Simulation summary

Si-doped Ge (Fd-3m, 3.12 at.% substitutional Si, 1.4×10²¹ cm⁻³), periodic neutral impurities, r2SCAN lattice of the undoped host, spin-orbit coupling neglected, conduction band minimum taken at the L point; LAK on r²SCAN geometries (remark: not checked against measurements); dopant scattering potential for electrons (rms matrix element times cell volume, between states 1.11 Å⁻¹ apart and 0.03 eV from the band edge) 19 eV Å³
amorphous Al₂O₃ with 7.2 OH per 100 Å² of surface, isopropoxodimethylaluminium adsorbed on a full inhibitor layer of acetic acid (bound by AcOH + OH* → C2H3O2* + H2O; 5.4 per nm²), 1.11 nm² supercell; r²SCAN+rVV10 (remark: not checked against measurements; one patch of a glass that a learned potential made; the reference layer relaxed to a lower form; the slab has a lower form); molecular adsorption energy (negative if bound) -1.52 eV
silicon, substitutional Ni atom, charge -2, spin 1, about C3v symmetry, nucleus: Si with 1 Ni at 2.26 Å and 3 Si at 2.33 to 2.34 Å, 2.26 Å from the atom with the most spin; DD-PBE0 on HSE06 geometries (remark: rough, as it's sensitive to the k-mesh; the isotropic part lacks core polarization); isotropic ²⁹Si hyperfine coupling a 11.9 MHz; axial ²⁹Si hyperfine coupling b (A∥ = a + 2b) -0.36 MHz
aluminum- and gadolinium-doped Pca2_1 ZrO₂ with the two dopants on 3.12% and 3.12% of the cation sites respectively and 1.56% of the O sites vacant for charge compensation, stress-free, Zr₃₀AlGdO₆₃ SQS supercell, one configuration; LDA; mean static permittivity (at fixed strain) 25.1; static permittivity along the long axis a (at fixed strain) 20.6; static permittivity along b (at fixed strain) 26.7; static permittivity along the polar axis c (at fixed strain) 28.1
gas-phase DEA reaction ZrFCl + e⁻ → ZrF + Cl⁻; CCSD(T)//ωB97X-D3(BJ) (remark: not checked against measurements; a ground state's spin is unsure); thermochemical threshold energy at 0 K 1.48 eV
O vacancy near the amorphous SiO₂/amorphous InGaZnO₄ interface, 0.3 Å from interface 1 on the amorphous SiO₂ side; HSE (remark: one site in one model; shallow levels aren't counted; a nearby site is lower; a lower state of another sort isn't counted); stable charge across the gap of amorphous InGaZnO4 2 e
reaction SiCl2SiCl3* → SiCl3* + SiCl2* on Si-terminated tetragonal MoSi2(112) precovered with 7.3 N per nm², surface cell area 1.24 nm²; harmonic transition-state theory on r²SCAN+rVV10//rev-vdW-DF2 (remark: the same calculation in rev-vdW-DF2 missed its lab check on clean surfaces' barriers; the surface itself rearranges; the layer has a lower arrangement that the search missed; may include a further rebuilding of the surface; a lower path, on which other bonds change too, may exist); log10 of the forward rate constant in s⁻¹ (200 °C) -2.3; log10 of the forward rate constant in s⁻¹ (300 °C) 0.3; log10 of the forward rate constant in s⁻¹ (400 °C) 2.1
amorphous MoO3 with 4.1 OH per nm² (a model of molybdenum's native oxide), reaction MoOF4 → MoOF3* + F*, 1.46 nm² cell, gas at 10 Pa; transition-state theory on r²SCAN+rVV10 (remark: this method missed its lab check on sticking probabilities; from a constrained structure, not a true saddle; one patch of a glass that a learned potential made; with estimated vibrations); log10 of the prefactor of the reaction from the adsorbed state in s⁻¹ (250 °C) 13.0; log10 of the rate constant of the reaction from the adsorbed state in s⁻¹ (250 °C) 0.8
gallium nitride, Sn-F pair (Sn_Ga–Fᵢ), charge 0, atom: Sn with 1 F at 2.04 Å and 4 N at 2.06 to 2.10 Å, part of the defect; PBEsol ΔSCF on r²SCAN geometries (remark: such values missed their lab check, which had only other elements); core-level Sn 3d binding-energy shift (relative to Sn on Ga's site at charge +1) -0.61 eV
amorphous Ga-Zn oxide (Ga:Zn = 1:1), Zn atom (neighbours O at 1.85, 1.95 and 1.96 Å; nearest metal Ga at 3.01 Å; 2.14 Å from the defect) at an O vacancy (charge +1; the missing O was bonded to 1 Ga and 2 Zn; nearest metals Ga at 1.7 Å, Zn at 2.0 Å, Zn at 2.1 Å, Zn at 2.9 Å and Zn at 3.8 Å); LAK on r²SCAN geometries (remark: not checked against measurements; a learned potential made the glass; the isotropic part lacks core polarization; this form is never the stable one in HSE06); isotropic ⁶⁷Zn hyperfine coupling -10.2 MHz; principal ⁶⁷Zn hyperfine value (smallest in size) -2.6 MHz; principal ⁶⁷Zn hyperfine value (middle in size) -12.4 MHz; principal ⁶⁷Zn hyperfine value (largest in size) -15.6 MHz
atomic N adsorbed on diamond(100)-(2×1), with one H on each dimer atom, surface coverage 0.99 /nm²; ωB97M-V//r²SCAN+rVV10 (remark: not checked against measurements; at best metastable, as a reacted form is lower in r2SCAN+rVV10); adsorption energy (negative if bound) -0.09 eV; adsorption energy (against half a free N2 molecule) 4.92 eV
CF adsorbed on a β-Si₃N₄(0001) surface terminated with 6.0 NH₂ nm⁻² and 6.0 NH nm⁻², non-dissociative adsorption, θ = 0.67 nm⁻²; r²SCAN+rVV10 (remark: not checked against measurements; at best metastable, as a reacted form is lower in r2SCAN+rVV10); adsorption energy (negative if bound) -1.28 eV
amorphous In-Ga-Zn oxide (In:Ga:Zn = 1:1:2), O atom (bonded to 1 In, 2 Ga and 1 Zn; to 1 In and 2 Ga without the defect; 3.40 Å from the defect) at an O vacancy holding one H (charge -1; as H on metal; the missing O was bonded to 1 In, 1 Ga and 2 Zn; nearest metals Zn at 2.1 Å, In at 2.3 Å, Zn at 2.3 Å, Ga at 2.5 Å and Ga at 3.4 Å); LAK on r²SCAN geometries (remark: such values missed their lab check; a learned potential made the glass; metals trap two of the electrons, and in HSE06 such forms are almost never as stable as charge +1; includes a lasting rearrangement of the glass); quadrupole coupling C_Q of ¹⁷O 1.77 MHz
amorphous InGaZnO_x (In/Ga/Zn molar ratio 5/1/3), O atom (bonded to 3 In and 1 Zn; 3.91 Å from the defect) at interstitial H (charge +1; as a hydroxyl; nearest metals In at 2.5 Å, In at 2.5 Å, In at 3.0 Å, In at 3.0 Å and In at 3.0 Å); HSE06 on r²SCAN geometries (remark: such values missed their lab check; a learned potential made the glass); quadrupole coupling C_Q of ¹⁷O -1.40 MHz
the gas-phase dissociative ionization e⁻ + Si(CF3)F → SiF⁺ + CF3 + 2 e⁻; B2GP-PLYP-D3(BJ)//ωB97X-D3(BJ) (remark: not checked against measurements); thermochemical threshold energy at 0 K 10.25 eV
the gas-phase dissociative electron attachment e⁻ + Ga(CH2SiMe3)Cl2 → GaCl2⁻ + CH2SiMe3; r²SCAN-D4//ωB97X-D3(BJ) (remark: not checked against measurements); thermochemical threshold energy at 0 K 0.11 eV